[PBEsol (partly with r2SCAN force constants) + T-matrix] ZnInGaO₄ (R3m, rhombohedral), Ga-site Sb, ordered model, neutral (remark: not checked against measurements; the real, disordered material conducts heat much less well): frequency of resonant phonon scattering = 1.5 THz
[RPBE//r2SCAN+rVV10] Ru(0001) with a 0.25 ML p(2×2) O overlayer in hcp hollow sites, reaction WF6 → WF5* + F* (dissociative adsorption), 1.01 nm² cell (remark: not checked against measurements): pre-reaction adsorption energy, negative when bound = 0.54 eV, energy change on going from the separated reactants to the product = 0.34 eV, ΔE_rxn from the separated reactants to the product, at the most favourable site found = 0.16 eV
[r2SCAN+rVV10] hydroxylated (-111) surface of monoclinic HfO₂ with 2.3 terminal and 2.3 bridging OH groups per nm², surface O atom (bonded to 2 H and Hf; 0.2 Å above the adsorbate-free surface's top heavy atom) beside intact adsorbed HfI4, coverage 0.76 per nm² (remark: at best metastable, as a reacted form is lower; a bond of the surface opens): bond distance R(O–H) = 0.97 Å, bond distance R(O–Hf) = 2.26 Å
[ωB97M-V//ωB97X-D3(BJ)] gaseous SnH2(OMe2), name: (dimethyl ether)dihydridotin: proportion of Sn 5p character in the extra electron's orbital at the fragmented anion geometry = 100 %, root-mean-square radius of the orbital occupied by the excess electron in the dissociated anion = 2.2 Å
[transition-state theory on optB88-vdW//r2SCAN+rVV10] methylated a-SiO₂ (SiOCH model) with 2.8 Si-CH₃ and 1.4 OH per nm², bis(2,4-dimethylpentadienyl)ruthenium adsorbed on a full inhibitor layer of (dimethylamino)trimethylsilane (bound by SiMe3(NMe2) + H* → SiC3H9* + C2H7N; 0.7 per nm²), 1.45 nm² cell (remark: not checked against measurements; one patch of a glass that a learned potential made; the slab may have a lower form; with estimated vibrations): log10 of the molecular desorption rate constant in s⁻¹ at 150 °C = 9.5, log10 of the molecular desorption rate constant in s⁻¹ at 250 °C = 11.3, log10 of the molecular desorption rate constant in s⁻¹ at 350 °C = 12.5
[HISS] beta-Si₃N₄, N-site Se, on the N site with 3 Si neighbours at a mean 1.73 Å, net spin 1 μB at charge +2 and 0 μB at charge +1, in a metastable form at charge +1 (remark: this method missed its lab check): (2+/+) thermodynamic transition level above the valence band edge = 0.66 eV, (2+/+) thermodynamic transition level below the conduction band edge = 5.96 eV
[DFT (LDA)] indium-doped wurtzite AlN (50% of cation sites), stress-free, one quasi-random Al24In24N48 cell (remark: the same calculation in r2SCAN+rVV10 missed its lab check): kt² = 5.4 %
[HSE06 on r2SCAN geometries] amorphous ternary oxide containing indium and gallium in a mole ratio of 3 to 1, O atom (bonded to 3 In and 1 Ga; 3.09 Å from the defect) at an O vacancy holding one H (charge -1; as H on metal; the missing O was bonded to 3 In and 1 Ga; nearest metals Ga at 1.3 Å, In at 1.7 Å, In at 2.6 Å, In at 2.6 Å and In at 3.7 Å) (remark: such values missed their lab check; a learned potential made the glass; metals trap two of the electrons, and in HSE06 such forms are almost never as stable as charge +1): ¹⁷O C_Q = -2.71 MHz
[HSE06+rVV10 on r2SCAN+rVV10 geometries] single Ni atom on unsupported 1H-phase MoS₂ monolayer with one substitutional O at an upper-face S site (remark: the same calculation in r2SCAN+rVV10 missed its lab check): E_ads at the most favorable site, referenced to the isolated atom, positive for binding = 2.30 eV, energy at the top of the pass-through barrier, relative to the atom far from the sheet = 1.83 eV, energy relative to an adatom on the pristine sheet at its deepest site = 0.01 eV, E_TS for penetration vs. adatom on the pristine sheet = 4.14 eV
[rev-vdW-DF2] bare Cu(111) substrate, ordered monolayer of the sulfonic acid C10H5F17O3S (R-SO3H → RSO3* + ½ H2, R = 1H,1H,2H,2H-perfluorodecyl), 2.6 molecules per nm², 1 per cell: count of tail torsion angles in the gauche state = 0 per cell, number of adsorbate–surface bonds averaged over the molecules = 3 per molecule, mean bond length between adsorbate O and surface Cu = 2.17 Å
[DFT-PBEsol] dimerized Si(100) slab (2×1 reconstruction, one terminal H per dimer atom), band of the Si-C stretch of CH2 bonded to C and Si (mixed with the skeletal bend at Si bonded to C, two Cl and Si; one mode per cell) at the reacting site after the step Si-H* + Si(nPr)Cl3 → Si-Si(nPr)Cl2* + HCl, 1.2 nm² cell (remark: the product may have lower forms): avg. bond length (stretching bonds) = 1.867 Å
[PBE0-D3(BJ)//ωB97X-D3(BJ)] gas-phase electron-impact dissociative ionization SnCl₂(OH) + e⁻ → Cl⁺ + SnCl(OH) + 2e⁻ (remark: not checked against measurements): thermochemical threshold at 0 K = 14.83 eV
[r2SCAN-D4//ωB97X-D3(BJ)] gas-phase reaction Ru(EtCp)2 + SiH(NH2)3 → RuH(EtCp) + Si(NH2)3(cyclo[C(CH2CH3)CHCHCHCH]), second reactant: a molecular model of a hydride on nitride; surface modeled: silicon nitride (remark: not checked against measurements): heat of reaction ΔH at 298 K = 353.5 kJ mol⁻¹
[rev-vdW-DF2//r2SCAN+rVV10] Mo(110) with 3.6 F/nm² on the terrace, etch step *MoOF2 + *F → MoOF3(g) (the Mo is an adatom, and takes F from the terrace), 1.12 nm² cell (remark: not checked against measurements; a structure isn't fully relaxed): reverse reaction barrier with the products still adsorbed = 0.11 eV
[scalar-relativistic r2SCAN] Si + I system (two neutral atoms in free space), lowest electronic state found: relative energy E_rel of the second-lowest vs. the lowest electronic configuration found at 0.9 Å = 0.42 eV, relative energy E_rel of the second-lowest vs. the lowest electronic configuration found at 1 Å = 0.54 eV, relative energy E_rel of the second-lowest vs. the lowest electronic configuration found at 1.1 Å = 0.79 eV
[r2SCAN+rVV10 with PBEsol's Born charges and ε∞] perovskite-type SrTiO₃, (001) film clamped to the lattice of SrIrO3, space group Ima2, pseudocubic axes a ≤ b, single domain at 0 K and fixed strain (remark: this method missed its lab check; the cell is polar, so this may be a frozen ferroelectric's response; omits the quantum motion that keeps real SrTiO3 non-polar): smallest eigenvalue of the static dielectric tensor = 78.9, second-largest eigenvalue of the total (electronic + ionic) dielectric tensor = 217, static relative permittivity ε_r (maximum principal value) = 221